crystal & space group & system & functional & volume [Å3/atom] \\
\hline
cubic IrMn7 & #225 & -1% [001] uniaxial strain & PBEsol & 10.9 \\